First-principles data

Calculations on Ti2Fe3P2 [R3m, No. 160] (in the Ti2Ru3P2 lattice) with PET-OMat-S (machine-learned potential) (remark: without LO-TO splitting) yield an ω_max(Γ) of 262 cm^-1.
With N12, we obtain for Sn2Bi2Te5 [Cm, No. 8] an atomic volume of 35 Å³/atom.